{"formula": "VIrAl2", "sg": "P4/mmm, No. 123", "xc": "r2SCAN-L", "E_f [eV per atom]": -0.53}
{"formula": "Cu2InGaSe2S2", "sg": "Fmm2, No. 42", "case": "uniaxial strain ∥ [010]: -0.75%", "xc": "PBEsol", "ΔE vs. the undeformed cell [meV/atom]": 0.351, "uniaxial stress (tension positive) [GPa]": -0.712}
{"formula": "LuWF6", "sg": "Fm-3m, No. 225", "xc": "r2SCAN", "remark": "without LO-TO splitting", "highest optical phonon frequency at Γ [cm^-1]": 635}
{"formula": "half-Heusler HfRhAs", "xc": "mBEEF", "hole effective mass (harmonic mean over directions) [m_0]": 0.247}
{"formula": "beta-elemental tin", "sg": "I41/amd, No. 141", "case": "biaxially strained by +1.2% in the (100) plane", "lab value": "unstrained Sn (I41/amd): band gap = 0 eV (a metal, no gap)", "xc": "HSE06", "calculated energy band gap [eV]": 0.00}
{"formula": "V5Mo2", "sg": "R-3m", "xc": "r2SCAN", "lowest Γ-point phonon frequency excluding acoustic modes (imaginary reported as negative) [cm^-1]": 169.7}
{"formula": "In3Al2P2Sb3", "sg": "R3m", "case": "+1.5% uniaxial strain along [1-100]", "xc": "r2SCAN", "volume [Å³ per atom]": 29.1}
{"formula": "Mn2HgSeTe2", "sg": "Cm, No. 8", "xc": "PBEsol", "remark": "not the ground state", "magnetic moment per atom [μB/atom]": 1.64}
{"formula": "PbMn2O6", "sg": "P-31m", "xc": "PBEsol", "remark": "not the ground state", "elastic stiffness c13 [GPa]": 65.02, "elastic stiffness c33 [GPa]": 103.5, "elastic stiffness c44 [GPa]": 69.45, "highest spin moment of any atom [μ_B]": 2.331, "VRH Poisson's ratio": 0.236, "polycrystalline P-wave velocity [km s⁻¹]": 5.401}
{"formula": "Ga7Sb5As2", "sg": "R3m", "case": "at 4 GPa", "xc": "PET-OMAD-S+D3(BJ) (machine-learned potential)", "remark": "without LO-TO splitting", "highest optical phonon frequency at Γ [cm^-1]": 277}
{"formula": "Na2Ag2Al", "sg": "Immm, No. 71", "xc": "PBEsol", "remark": "without LO-TO splitting", "highest optical phonon frequency at Γ [cm^-1]": 305}
{"formula": "CuIn2", "sg": "Fm-3m, No. 225", "xc": "HSE12s", "calculated energy band gap [eV]": 0.00}
{"formula": "CsZnAs", "sg": "C2/m, No. 12", "case": "at p = 1 GPa", "xc": "r2SCAN", "longest As bond length in the first coordination shell [angstrom]": 2.586, "relative volume change [%]": -4.655}
{"formula": "LuCuAl", "sg": "P63mc", "case": "on the lattice of LuCuSn", "xc": "r2SCAN", "density of states within about 0.2 eV of the Fermi energy [states/eV per atom]": 0.526, "directionally averaged bare plasma frequency [eV]": 5.488, "ħω_p,ab [eV]": 4.609, "c-axis Drude plasma frequency [eV]": 6.919, "directionally averaged resistivity–mean free path product [10⁻¹⁶ Ω m²]": 11.62, "basal-plane ρλ [10⁻¹⁶ Ω m²]": 15.86}
{"formula": "Sr2AlNbO6", "sg": "Fm-3m", "xc": "SevenNet-0 (machine-learned potential)", "remark": "without LO-TO splitting", "highest optical phonon frequency at Γ [cm^-1]": 821}
{"formula": "KAlSnO4", "sg": "I-4, No. 82", "xc": "SOGGA11", "calculated energy band gap [eV]": 3.55}